r²SCAN+U gives rhombohedral bismuth iron oxide a highest longitudinal piezoelectric charge constant of 86.3 pC/N, a maximum longitudinal piezoelectric stress coefficient of 4.97 C/m², a max. clamped-film piezoelectric constant e31,f of 5.82 C/m², a d$_{h}$ of 27.9 pC/N, a minimum principal converse piezoelectric coefficient d with the field along the polar axis of 5.4 pC/N and a largest shear piezoelectric strain constant of 166.7 pC/N.